Sr2Bi2O2Se3 [No. 12]
functional: r²SCAN
min. internuclear distance: 2.085 Å

Mg2Ag2BiSb [No. 74]
functional: HSE06
remark: doubtful: it includes the strain energy of another functional's geometry
enthalpy of mixing ΔH_mix from the P4/nmm end members MgAgBi and MgAgSb: 5.930 meV/atom